DFT results

Formula, Symmetry, Functional, Effective mass of electrons [m_e]
As₃B₂K₆P, "P1, #1", BEEF-vdW, 0.52